Computed values

We ran r2SCAN+D3(BJ)-ATM on Sb substituting for Nb in Na2NbF6 [P42/mnm] (1 in 4) and found that its N(E) within ~0.4 eV of EF is 0.666 states/eV per atom.

We ran r2SCAN+D3(BJ)-ATM on neutral Cu in an interstitial position (Cu_i) in CsBiO2 [#15] (32-site supercell, all Δμ = 0 relative to the elemental phases) (remark: doubtful: it includes the strain energy of another functional's geometry) and found that its E_f is 1.9 eV.

When a neutral Te monovacancy (VTe) in HfZrCTe [#186] (32-site supercell, all Δμ = 0 relative to the elemental phases) is calculated with r2SCAN+SOC, the E_f is 2.8 eV.

When neutral Ir on the Mo site (IrMo) (next to 3 Ir, 10 Mo and 1 Pt) in Mo12Ir2PtAl [#25] (32-site supercell, all Δμ = 0 relative to the elemental phases) is calculated with r2SCAN+D3(BJ)-ATM+SOC (remark: doubtful: it includes the strain energy of another functional's geometry), the E_f is -0.1 eV.

We ran PBEsol+SOC on the (100) surface of Pt7Ni4 [#2] (thickness t = 4.5 Å) and found that its surface formation energy is 2.3 J/m2.

When a Te-for-At substitution (TeAt) (site 3 of 3) in TaAt4 [#12] (on 1 of 24 sublattice sites) is calculated with r2SCAN+D3(BJ), the energy of substitution is 1.1 eV.

We ran HSE06 hybrid DFT on HfNi2As2 [#164] and found that its N(E) within ~0.4 eV of EF is 0.386 states/eV per atom.

We ran DFT (PBEsol) on a neutral K monovacancy (VK) (site 2 of 2) in K2CoSnO4 [#82] (calculated in a cell of 32 atoms) and found that its N(E) within ~0.4 eV of EF is 0.298 states/eV per atom, its spin polarization around the Fermi energy is -90.43 %, its total magnetization of the cell is 13 Bohr magnetons and its maximum site-projected spin moment is 2.569 Bohr magnetons.

We ran r2SCAN meta-GGA on In2CrO6 [#121] (remark: doubtful: two programs disagree under PBEsol) and found that its extinction coefficient at 193 nm is 0.920.

When a neutral Se monovacancy (VSe) (next to 1 Sb and 2 Ti) in a sheet of TiSbSe4 (calculated in a cell of 36 atoms) is calculated with DFT (PBEsol), the N(E) within ~0.4 eV of EF is 0.323 states/eV per atom.

We ran r2SCAN+D3(BJ)-ATM on the (110) surface of chalcopyrite CuBSe2 (thickness t = 5.6 Å) and found that its surface formation energy is 0.4 J/m2.

We ran AM05 on neutral Co on the Si site (CoSi) in ThCr2Si2-type LaCo2Si2 (calculated in a cell of 25 atoms) and found that its N(E) within ~0.4 eV of EF is 0.825 states/eV per atom.

We ran OFR2 on a neutral Pd monovacancy (VPd) in Mg4RhPd2Ag [#166] (32-site supercell, all Δμ = 0 relative to the elemental phases) (remark: doubtful: it includes the strain energy of another functional's geometry) and found that its E_f is 1.6 eV.

We ran DFT (PBEsol) on the (100) surface of Pd8GaTe2 [#2] (thickness t = 8.1 Å) (remark: doubtful: the cells may differ in a second way, such as a distortion that only some of them made, so their differences needn't come from the stated change) and found that its WF is 4.8 eV.

When a P-for-As substitution (PAs) (site 2 of 2) in ordered InAs0.75Sb0.25 [#121] (on 1 of 12 sublattice sites) is calculated with HSE06 hybrid DFT (remark: doubtful: it includes the strain energy of another functional's geometry), the energy of substitution is 0.2 eV.

We ran rev-vdW-DF2 on neutral H in an interstitial position (H_i) in ordered CdSe0.75Te0.25 [#6] (32-site supercell, all Δμ = 0 relative to the elemental phases) (remark: doubtful: it includes the strain energy of another functional's geometry) and found that its E_f is 1.8 eV.

When the (010) surface of LaCO [#12] (thickness t = 7.9 Å) is calculated with DFT-LDA, the computed minimum direct band gap is 2.853 eV.

When a neutral Sc-on-Hf antisite in ScHfZr2 [P4/mmm] (32-atom cell) is calculated with r2SCAN meta-GGA, the mean outward displacement of first-shell atoms from the defect site is 0.040 Å and the maximum host-atom displacement is 0.047 Å.

We ran r2SCAN meta-GGA on a Cd-for-Mg substitution (CdMg) in MgRh2Al [#123] (on 1 of 8 sublattice sites) and found that its N(E) within ~0.4 eV of EF is 0.295 states/eV per atom.

We ran DFT (PBEsol) on S substituting for N in TiMoCN [P63mc] (1 in 8) and found that its unit-cell edge length a is 2.922 Å, its c is 11.17 Å, its ⟨d⟩ from the doped site to its 6 NNs is 2.339 Å and its change in cell volume per atom is 3.107 %.

When a Sn-for-Ga substitution (SnGa) (site 2 of 2) in Ga3Al2B3P8 [#16] (on 1 of 6 sublattice sites) is calculated with r2SCAN meta-GGA, the energy of substitution is 2.1 eV.

We ran HISS on a neutral Mg vacancy in Mg2Sc2Cu [I4/mmm] (25-atom cell) (remark: doubtful: the average over energy may be far from the value at the Fermi level itself, and can even change the other way) and found that its N(E) within ~0.4 eV of EF is 0.461 states/eV per atom.

We ran MS-PBEl on Cu2ZnSnSeSTe2 [#8] (remark: doubtful: it includes the strain energy of another functional's geometry) and found that its excess enthalpy over a mechanical mixture of Fmm2 Cu2ZnSnSe2Te2 and Fmm2 Cu2ZnSnS2Te2 is -1.711 meV/atom.

We ran DFT-LDA on the (001) surface of NpN [Fm-3m] (19.2 Å film) and found that its N(E) within ~0.2 eV of EF is 2.313 states/eV per atom and its spin polarization around the Fermi energy is 75.77 %.